Calculated properties

compound, space group, system, method, remark, resistivity at 300 K [μΩ cm]
ZnTi5, P-6m2, on the lattice of MgTi5, r²SCAN, -, 64
Ti2ZrZn3, "P4/mmm, tetragonal", lattice fixed to that of Ti2NbZn3, r²SCAN, doubtful, 23